First-principles data

With PBE, we obtain for PbSrRu2O6 (space group No. 44) (constrained to the BaSrRu2O6 lattice) a magnetization M of 0.38 μ_B/atom.